Relaxed structures from a DFT study of these cases, among others:
- fluorinated monoclinic HfO2(001), with 7.6 bridging F per nm², after adsorbing 0.9 HF per nm²
- the reaction HF(g) → HF(surface, split or whole) on fluorinated monoclinic HfO2(001), with 7.6 bridging F per nm², after adsorbing 1.9 HF per nm²
- the removal of one surface atom as HfF4(g) on fluorinated monoclinic HfO2(001), with 7.6 bridging F per nm², after adsorbing 1.9 HF per nm²
- the removal of one surface atom as H2O(g) on fluorinated monoclinic HfO2(001), with 7.6 bridging F per nm², after adsorbing 1.9 HF per nm²
- the reaction HF(g) → HF(surface, split or whole) on fluorinated monoclinic HfO2(001), with 7.6 bridging F per nm², after adsorbing 3.8 HF per nm²
- the removal of one surface atom as HfF4(g) on fluorinated monoclinic HfO2(001), with 7.6 bridging F per nm², after adsorbing 3.8 HF per nm²
- the removal of one surface atom as H2O(g) on fluorinated monoclinic HfO2(001), with 7.6 bridging F per nm², after adsorbing 3.8 HF per nm²
- the reaction HF(g) → HF(surface, split or whole) on fluorinated monoclinic HfO2(001), with 7.6 bridging F per nm², after adsorbing 5.7 HF per nm²

They can include metastable forms and reference structures, such as a clean host or a free molecule. Learned potentials proposed many of the starting structures, and made any amorphous part.

The starting surface (F16Hf32O56), relaxed in r2SCAN+rVV10 with the first 28 atoms held:
104
Lattice="10.179 0 0 0 10.3684 0 0 0 30" pbc="T T F"
F 4.031 1.17 2
F 9.121 1.17 2
F 4.032 6.354 2
F 9.121 6.354 2
O 4.256 3.743 2.235
O 9.346 3.743 2.235
O 4.256 8.927 2.235
O 9.346 8.927 2.235
F 1.398 0.967 2.609
F 6.487 0.967 2.609
F 1.398 6.151 2.609
F 6.488 6.151 2.609
Hf 3.034 4.912 3.149
Hf 8.123 4.912 3.149
Hf 3.034 10.096 3.149
Hf 8.123 10.096 3.149
Hf 0.001 2.387 3.374
Hf 5.09 2.387 3.374
Hf 0 7.572 3.374
Hf 5.09 7.572 3.374
O 1.676 3.53 3.748
O 6.765 3.53 3.748
O 1.676 8.714 3.748
O 6.765 8.714 3.748
O 3.606 1.24 4.465
O 8.695 1.24 4.466
O 3.606 6.424 4.466
O 8.695 6.424 4.465
O 4.036 3.888 4.77
O 9.125 3.888 4.77
O 4.035 9.072 4.77
O 9.125 9.072 4.77
O 0.854 1.595 5.263
O 5.943 1.595 5.263
O 0.854 6.779 5.263
O 5.943 6.779 5.263
Hf 2.459 2.772 5.666
Hf 7.549 2.772 5.666
Hf 2.459 7.957 5.666
Hf 7.549 7.957 5.666
Hf 4.708 0.225 6.113
Hf 9.797 0.225 6.113
Hf 4.707 5.409 6.113
Hf 9.797 5.409 6.113
O 1.269 4.215 6.454
O 6.358 4.215 6.453
O 1.269 9.399 6.453
O 6.358 9.399 6.453
O 3.142 1.325 7.056
O 8.232 1.325 7.056
O 3.142 6.509 7.055
O 8.231 6.509 7.056
O 3.616 3.846 7.346
O 8.705 3.846 7.346
O 3.616 9.03 7.346
O 8.705 9.03 7.346
O 0.398 0.954 7.953
O 5.487 0.953 7.953
O 0.398 6.138 7.953
O 5.487 6.137 7.953
Hf 2.052 4.945 8.29
Hf 7.142 4.945 8.29
Hf 2.053 10.129 8.29
Hf 7.142 10.129 8.29
Hf 4.296 2.402 8.736
Hf 9.386 2.402 8.736
Hf 4.296 7.586 8.736
Hf 9.386 7.586 8.736
O 0.822 3.566 9.13
O 5.912 3.566 9.13
O 0.822 8.751 9.13
O 5.911 8.751 9.13
O 2.715 1.285 9.641
O 7.805 1.285 9.641
O 2.716 6.468 9.641
O 7.805 6.469 9.641
O 3.16 3.934 9.929
O 8.25 3.935 9.929
O 3.16 9.118 9.929
O 8.249 9.118 9.929
O 5.069 1.658 10.663
O 10.159 1.658 10.664
O 5.069 6.842 10.663
O 10.159 6.842 10.662
Hf 1.666 2.779 11.023
Hf 6.755 2.78 11.023
Hf 1.665 7.964 11.023
Hf 6.756 7.963 11.023
Hf 3.715 0.27 11.263
Hf 8.804 0.27 11.263
Hf 3.714 5.454 11.263
Hf 8.805 5.453 11.263
F 0.277 4.22 11.769
F 5.366 4.22 11.769
F 0.277 9.404 11.769
F 5.366 9.404 11.769
O 2.494 1.437 12.185
O 7.583 1.438 12.185
O 2.493 6.621 12.184
O 7.583 6.621 12.185
F 2.725 4.003 12.396
F 7.815 4.002 12.396
F 2.724 9.187 12.397
F 7.815 9.187 12.396

The surface at one coverage (F17HHf32O56), relaxed in r2SCAN+rVV10 with the first 28 atoms held:
106
Lattice="10.179 0 0 0 10.3684 0 0 0 30" pbc="T T F"
F 4.031 1.17 2
F 9.121 1.17 2
F 4.032 6.354 2
F 9.121 6.354 2
O 4.256 3.743 2.235
O 9.346 3.743 2.235
O 4.256 8.927 2.235
O 9.346 8.927 2.235
F 1.398 0.967 2.609
F 6.487 0.967 2.609
F 1.398 6.151 2.609
F 6.488 6.151 2.609
Hf 3.034 4.912 3.149
Hf 8.123 4.912 3.149
Hf 3.034 10.096 3.149
Hf 8.123 10.096 3.149
Hf 0.001 2.387 3.374
Hf 5.09 2.387 3.374
Hf 0 7.572 3.374
Hf 5.09 7.572 3.374
O 1.676 3.53 3.748
O 6.765 3.53 3.748
O 1.676 8.714 3.748
O 6.765 8.714 3.748
O 3.606 1.24 4.465
O 8.695 1.24 4.466
O 3.606 6.424 4.466
O 8.695 6.424 4.465
O 4.036 3.885 4.764
O 9.126 3.888 4.765
O 4.032 9.073 4.775
O 9.131 9.072 4.768
O 0.859 1.593 5.265
O 5.938 1.596 5.265
O 0.851 6.783 5.261
O 5.945 6.779 5.259
Hf 2.464 2.773 5.668
Hf 7.548 2.769 5.657
Hf 2.451 7.965 5.671
Hf 7.552 7.956 5.662
Hf 4.703 0.224 6.118
Hf 9.815 0.218 6.12
Hf 4.708 5.409 6.106
Hf 9.79 5.411 6.106
O 1.266 4.216 6.441
O 6.355 4.212 6.443
O 6.36 9.406 6.437
O 1.281 9.403 6.479
O 3.133 1.323 7.091
O 8.238 1.323 7.053
O 3.136 6.511 7.051
O 8.229 6.508 7.052
O 3.614 3.838 7.331
O 8.694 3.848 7.332
O 8.713 9.027 7.336
O 3.619 9.038 7.363
O 0.405 6.147 7.933
O 5.476 6.13 7.942
O 5.484 0.942 7.953
O 0.402 0.95 7.968
Hf 7.122 4.937 8.281
Hf 2.067 4.967 8.254
Hf 2.077 10.141 8.348
Hf 7.139 10.113 8.278
Hf 9.345 2.386 8.707
Hf 4.294 7.596 8.742
Hf 9.401 7.586 8.728
Hf 4.285 2.376 8.754
O 0.786 3.595 9.104
O 5.89 3.562 9.127
O 0.847 8.742 9.135
O 5.945 8.706 9.093
O 7.78 1.269 9.628
O 2.717 6.474 9.636
O 7.822 6.453 9.625
O 2.676 1.311 9.749
O 8.231 3.914 9.917
O 3.138 3.955 9.883
O 8.265 9.106 9.906
O 3.205 9.123 9.977
O 5.05 1.649 10.632
O 10.122 1.678 10.617
O 5.096 6.785 10.634
O 10.166 6.835 10.653
Hf 1.602 2.829 10.892
Hf 6.747 2.757 11.027
Hf 6.788 7.915 10.987
Hf 1.691 7.955 11.016
Hf 8.803 0.253 11.243
Hf 3.73 5.435 11.244
Hf 8.809 5.438 11.242
Hf 3.814 0.269 11.487
F 5.386 9.276 11.676
F 0.278 9.409 11.74
F 0.29 4.233 11.757
F 5.358 4.189 11.782
O 7.594 1.42 12.172
O 2.503 6.573 12.176
O 7.597 6.588 12.18
O 2.186 1.382 12.268
F 2.74 3.883 12.329
F 7.83 3.981 12.383
F 2.671 9.146 12.435
F 7.825 9.159 12.363
F 4.476 0.779 13.218
H 2.408 1.613 13.178

The surface at one coverage (F18H2Hf32O56), relaxed in r2SCAN+rVV10 with the first 28 atoms held:
108
Lattice="10.179 0 0 0 10.3684 0 0 0 30" pbc="T T F"
F 4.031 1.17 2
F 9.121 1.17 2
F 4.032 6.354 2
F 9.121 6.354 2
O 4.256 3.743 2.235
O 9.346 3.743 2.235
O 4.256 8.927 2.235
O 9.346 8.927 2.235
F 1.398 0.967 2.609
F 6.487 0.967 2.609
F 1.398 6.151 2.609
F 6.488 6.151 2.609
Hf 3.034 4.912 3.149
Hf 8.123 4.912 3.149
Hf 3.034 10.096 3.149
Hf 8.123 10.096 3.149
Hf 0.001 2.387 3.374
Hf 5.09 2.387 3.374
Hf 0 7.572 3.374
Hf 5.09 7.572 3.374
O 1.676 3.53 3.748
O 6.765 3.53 3.748
O 1.676 8.714 3.748
O 6.765 8.714 3.748
O 3.606 1.24 4.465
O 8.695 1.24 4.466
O 3.606 6.424 4.466
O 8.695 6.424 4.465
O 4.037 3.886 4.758
O 9.127 3.886 4.758
O 4.037 9.072 4.776
O 9.126 9.072 4.776
O 0.853 1.594 5.269
O 5.942 1.594 5.269
O 0.854 6.784 5.257
O 5.944 6.783 5.257
Hf 2.463 2.77 5.657
Hf 7.552 2.77 5.657
Hf 2.454 7.965 5.67
Hf 7.543 7.965 5.67
Hf 4.722 0.216 6.127
Hf 9.812 0.216 6.127
Hf 4.7 5.411 6.099
Hf 9.79 5.411 6.099
O 1.259 4.212 6.434
O 6.348 4.212 6.434
O 1.285 9.409 6.466
O 6.375 9.409 6.467
O 3.132 6.508 7.048
O 8.222 6.508 7.048
O 3.138 1.319 7.078
O 8.228 1.319 7.078
O 3.601 3.841 7.309
O 8.69 3.841 7.309
O 3.627 9.034 7.362
O 8.716 9.034 7.362
O 0.392 6.139 7.925
O 5.481 6.139 7.925
O 0.396 0.935 7.974
O 5.485 0.935 7.974
Hf 2.048 4.963 8.245
Hf 7.137 4.963 8.245
Hf 2.076 10.128 8.339
Hf 7.165 10.128 8.339
Hf 4.24 2.368 8.715
Hf 9.33 2.368 8.715
Hf 4.315 7.598 8.741
Hf 9.405 7.598 8.741
O 0.767 3.585 9.107
O 5.856 3.585 9.108
O 0.893 8.689 9.101
O 5.983 8.689 9.101
O 2.74 6.464 9.622
O 7.829 6.464 9.622
O 2.656 1.314 9.707
O 7.745 1.314 9.707
O 3.117 3.944 9.852
O 8.207 3.944 9.852
O 3.224 9.127 9.976
O 8.313 9.127 9.976
O 4.97 1.691 10.609
O 10.06 1.691 10.608
O 0.019 6.77 10.625
O 5.108 6.77 10.625
Hf 1.589 2.79 10.885
Hf 6.679 2.79 10.886
Hf 1.726 7.894 10.989
Hf 6.816 7.894 10.989
Hf 3.742 5.401 11.22
Hf 8.831 5.401 11.22
Hf 3.792 0.252 11.489
Hf 8.882 0.252 11.489
F 0.293 9.256 11.639
F 5.383 9.255 11.639
F 0.311 4.212 11.764
F 5.4 4.212 11.764
O 2.11 1.255 12.197
O 7.201 1.256 12.197
O 2.518 6.517 12.17
O 7.608 6.517 12.17
F 2.797 3.801 12.281
F 7.886 3.801 12.281
F 2.698 9.102 12.438
F 7.787 9.103 12.438
H 1.503 0.934 12.884
H 6.594 0.934 12.885
F 4.66 0.764 13.151
F 9.75 0.764 13.151

The surface at one coverage (F20H4Hf32O56), relaxed in r2SCAN+rVV10 with the first 28 atoms held:
112
Lattice="10.179 0 0 0 10.3684 0 0 0 30" pbc="T T F"
F 4.031 1.17 2
F 9.121 1.17 2
F 4.032 6.354 2
F 9.121 6.354 2
O 4.256 3.743 2.235
O 9.346 3.743 2.235
O 4.256 8.927 2.235
O 9.346 8.927 2.235
F 1.398 0.967 2.609
F 6.487 0.967 2.609
F 1.398 6.151 2.609
F 6.488 6.151 2.609
Hf 3.034 4.912 3.149
Hf 8.123 4.912 3.149
Hf 3.034 10.096 3.149
Hf 8.123 10.096 3.149
Hf 0.001 2.387 3.374
Hf 5.09 2.387 3.374
Hf 0 7.572 3.374
Hf 5.09 7.572 3.374
O 1.676 3.53 3.748
O 6.765 3.53 3.748
O 1.676 8.714 3.748
O 6.765 8.714 3.748
O 3.606 1.24 4.465
O 8.695 1.24 4.466
O 3.606 6.424 4.466
O 8.695 6.424 4.465
O 4.039 3.886 4.763
O 9.129 3.886 4.763
O 4.039 9.07 4.763
O 9.129 9.07 4.763
O 0.852 1.6 5.264
O 5.942 1.6 5.264
O 0.852 6.784 5.264
O 5.942 6.784 5.264
Hf 2.459 2.778 5.661
Hf 7.548 2.778 5.66
Hf 2.459 7.962 5.66
Hf 7.548 7.962 5.66
Hf 4.716 0.218 6.111
Hf 9.805 0.217 6.111
Hf 4.716 5.402 6.111
Hf 9.805 5.402 6.111
O 1.277 4.225 6.441
O 6.367 4.225 6.441
O 1.277 9.409 6.441
O 6.367 9.409 6.441
O 3.132 1.321 7.073
O 8.221 1.321 7.073
O 3.132 6.505 7.073
O 8.221 6.505 7.073
O 3.611 3.843 7.325
O 8.7 3.843 7.325
O 3.611 9.028 7.325
O 8.7 9.028 7.325
O 0.391 0.933 7.946
O 5.48 0.933 7.946
O 0.391 6.117 7.946
O 5.48 6.117 7.946
Hf 2.07 4.954 8.293
Hf 7.16 4.954 8.293
Hf 2.07 10.138 8.293
Hf 7.16 10.138 8.293
Hf 4.254 2.373 8.717
Hf 9.343 2.373 8.717
Hf 4.254 7.557 8.717
Hf 9.343 7.557 8.717
O 0.834 3.52 9.068
O 5.924 3.519 9.068
O 0.834 8.704 9.068
O 5.924 8.704 9.068
O 2.676 1.295 9.688
O 7.765 1.295 9.688
O 2.676 6.479 9.688
O 7.765 6.479 9.688
O 3.178 3.949 9.908
O 8.268 3.949 9.908
O 3.178 9.133 9.908
O 8.268 9.133 9.908
O 5 1.625 10.575
O 10.09 1.625 10.575
O 5 6.809 10.575
O 10.09 6.809 10.575
Hf 1.637 2.745 10.855
Hf 6.727 2.745 10.855
Hf 1.637 7.929 10.855
Hf 6.727 7.929 10.855
Hf 3.797 0.227 11.445
Hf 8.886 0.227 11.445
Hf 3.797 5.411 11.445
Hf 8.886 5.411 11.445
F 0.287 4.072 11.63
F 5.376 4.072 11.63
F 0.287 9.256 11.63
F 5.377 9.256 11.63
O 2.105 1.173 12.158
O 7.194 1.173 12.158
O 2.104 6.357 12.158
O 7.194 6.357 12.158
F 2.735 3.758 12.335
F 7.824 3.758 12.335
F 2.735 8.943 12.335
F 7.824 8.943 12.335
H 1.582 0.939 12.939
H 6.671 0.938 12.939
H 1.58 6.122 12.938
H 6.67 6.122 12.938
F 4.586 0.719 13.146
F 9.675 0.719 13.146
F 4.586 5.904 13.146
F 9.676 5.904 13.145

The surface at one coverage (F22H6Hf32O56), relaxed in r2SCAN+rVV10 with the first 28 atoms held:
116
Lattice="10.179 0 0 0 10.3684 0 0 0 30" pbc="T T F"
F 4.031 1.17 2
F 9.121 1.17 2
F 4.032 6.354 2
F 9.121 6.354 2
O 4.256 3.743 2.235
O 9.346 3.743 2.235
O 4.256 8.927 2.235
O 9.346 8.927 2.235
F 1.398 0.967 2.609
F 6.487 0.967 2.609
F 1.398 6.151 2.609
F 6.488 6.151 2.609
Hf 3.034 4.912 3.149
Hf 8.123 4.912 3.149
Hf 3.034 10.096 3.149
Hf 8.123 10.096 3.149
Hf 0.001 2.387 3.374
Hf 5.09 2.387 3.374
Hf 0 7.572 3.374
Hf 5.09 7.572 3.374
O 1.676 3.53 3.748
O 6.765 3.53 3.748
O 1.676 8.714 3.748
O 6.765 8.714 3.748
O 3.606 1.24 4.465
O 8.695 1.24 4.466
O 3.606 6.424 4.466
O 8.695 6.424 4.465
O 4.045 3.893 4.755
O 9.135 3.893 4.755
O 4.044 9.072 4.757
O 9.134 9.072 4.757
O 0.834 1.631 5.294
O 5.924 1.631 5.294
O 0.83 6.817 5.301
O 5.92 6.817 5.301
Hf 2.465 2.784 5.657
Hf 7.554 2.784 5.657
Hf 2.466 7.961 5.662
Hf 7.556 7.961 5.662
Hf 4.719 0.207 6.109
Hf 9.809 0.207 6.109
Hf 4.71 5.396 6.117
Hf 9.8 5.396 6.117
O 1.312 4.277 6.4
O 6.401 4.277 6.4
O 1.315 9.451 6.402
O 6.405 9.451 6.402
O 3.127 1.322 7.074
O 8.217 1.322 7.074
O 3.129 6.506 7.081
O 8.219 6.506 7.081
O 3.629 3.83 7.297
O 8.718 3.83 7.297
O 3.628 9.017 7.313
O 8.717 9.017 7.313
O 0.34 0.839 7.991
O 5.429 0.838 7.992
O 0.345 6.036 8.024
O 5.434 6.036 8.025
Hf 2.069 4.927 8.287
Hf 7.159 4.927 8.287
Hf 2.082 10.153 8.277
Hf 7.172 10.153 8.277
Hf 4.265 2.377 8.699
Hf 9.355 2.377 8.699
Hf 4.274 7.577 8.711
Hf 9.364 7.577 8.711
O 0.955 3.339 8.928
O 6.044 3.34 8.928
O 0.918 8.627 8.985
O 6.007 8.627 8.985
O 2.688 1.283 9.717
O 7.777 1.283 9.717
O 2.687 6.465 9.7
O 7.777 6.465 9.7
O 3.235 3.963 9.856
O 8.324 3.963 9.856
O 3.21 9.148 9.887
O 8.3 9.148 9.887
O 4.992 1.709 10.611
O 10.081 1.709 10.611
O 4.967 7.005 10.663
O 10.057 7.005 10.663
Hf 1.68 7.947 10.849
Hf 6.769 7.947 10.849
Hf 1.614 2.774 10.915
Hf 6.703 2.774 10.915
F 0.689 4.615 11.011
F 5.778 4.615 11.01
Hf 3.858 5.408 11.31
Hf 8.947 5.408 11.31
Hf 3.806 0.242 11.372
Hf 8.896 0.242 11.372
F 0.438 9.477 11.473
F 5.528 9.477 11.473
F 2.161 1.174 12.131
F 7.25 1.174 12.131
F 3.004 3.685 12.234
F 8.094 3.685 12.234
O 2.307 6.467 12.21
O 7.396 6.466 12.21
F 2.776 8.994 12.321
F 7.865 8.994 12.321
O 0.643 2.977 12.949
O 5.732 2.977 12.949
F 4.614 5.501 13.123
F 9.704 5.501 13.123
F 4.445 0.724 13.157
F 9.535 0.724 13.157
H 0.111 2.205 13.239
H 5.201 2.205 13.24
H 0.218 3.802 13.243
H 5.307 3.801 13.243
H 2.366 6.603 13.162
H 7.455 6.603 13.162

The surface at one coverage (F24H8Hf32O56), relaxed in r2SCAN+rVV10 with the first 28 atoms held:
120
Lattice="10.179 0 0 0 10.3684 0 0 0 30" pbc="T T F"
F 4.031 1.17 2
F 9.121 1.17 2
F 4.032 6.354 2
F 9.121 6.354 2
O 4.256 3.743 2.235
O 9.346 3.743 2.235
O 4.256 8.927 2.235
O 9.346 8.927 2.235
F 1.398 0.967 2.609
F 6.487 0.967 2.609
F 1.398 6.151 2.609
F 6.488 6.151 2.609
Hf 3.034 4.912 3.149
Hf 8.123 4.912 3.149
Hf 3.034 10.096 3.149
Hf 8.123 10.096 3.149
Hf 0.001 2.387 3.374
Hf 5.09 2.387 3.374
Hf 0 7.572 3.374
Hf 5.09 7.572 3.374
O 1.676 3.53 3.748
O 6.765 3.53 3.748
O 1.676 8.714 3.748
O 6.765 8.714 3.748
O 3.606 1.24 4.465
O 8.695 1.24 4.466
O 3.606 6.424 4.466
O 8.695 6.424 4.465
O 4.047 3.892 4.753
O 9.137 3.892 4.753
O 4.047 9.076 4.753
O 9.137 9.076 4.753
O 0.824 1.646 5.312
O 5.913 1.646 5.312
O 0.824 6.83 5.312
O 5.913 6.83 5.312
Hf 2.468 2.782 5.66
Hf 7.557 2.782 5.66
Hf 2.468 7.966 5.66
Hf 7.557 7.966 5.66
Hf 4.715 0.205 6.113
Hf 9.804 0.205 6.113
Hf 4.715 5.389 6.113
Hf 9.804 5.389 6.113
O 1.328 4.29 6.389
O 6.417 4.29 6.389
O 1.328 9.475 6.389
O 6.417 9.475 6.389
O 3.131 1.323 7.077
O 8.22 1.323 7.077
O 3.131 6.507 7.077
O 8.22 6.507 7.077
O 3.637 3.831 7.294
O 8.726 3.831 7.295
O 3.637 9.015 7.294
O 8.726 9.015 7.294
O 0.324 0.805 8.034
O 5.414 0.804 8.034
O 0.324 5.989 8.034
O 5.414 5.989 8.034
Hf 2.077 4.944 8.282
Hf 7.167 4.944 8.282
Hf 2.077 10.128 8.282
Hf 7.167 10.128 8.282
Hf 4.286 2.393 8.69
Hf 9.374 2.393 8.69
Hf 4.285 7.577 8.69
Hf 9.375 7.577 8.69
O 0.991 3.331 8.914
O 6.08 3.331 8.914
O 0.991 8.514 8.913
O 6.08 8.515 8.914
O 2.703 1.282 9.712
O 7.793 1.281 9.712
O 2.704 6.466 9.712
O 7.793 6.465 9.712
O 3.25 3.963 9.858
O 8.339 3.963 9.858
O 3.25 9.147 9.857
O 8.34 9.147 9.857
O 4.976 1.833 10.642
O 10.065 1.833 10.642
O 4.975 7.017 10.642
O 10.065 7.017 10.642
Hf 1.653 2.778 10.913
Hf 6.744 2.779 10.913
Hf 1.654 7.963 10.913
Hf 6.743 7.962 10.913
F 0.701 4.616 11.02
F 5.791 4.616 11.019
F 0.703 9.801 11.017
F 5.791 9.8 11.02
Hf 3.875 0.231 11.27
Hf 8.965 0.23 11.27
Hf 3.875 5.415 11.27
Hf 8.964 5.415 11.27
F 2.367 1.268 12.175
F 7.459 1.269 12.176
F 2.368 6.453 12.176
F 7.456 6.453 12.175
F 2.963 3.804 12.264
F 8.053 3.805 12.265
F 2.965 8.988 12.264
F 8.053 8.988 12.264
O 0.661 2.933 12.987
O 5.751 2.934 12.985
O 0.663 8.12 12.985
O 5.752 8.117 12.987
F 4.675 0.439 13.08
F 9.766 0.433 13.08
F 4.673 5.62 13.081
F 9.763 5.624 13.081
H 0.159 2.15 13.276
H 5.248 2.151 13.273
H 0.235 3.743 13.309
H 5.325 3.744 13.305
H 0.16 7.336 13.273
H 5.249 7.334 13.275
H 0.237 8.93 13.304
H 5.324 8.927 13.307
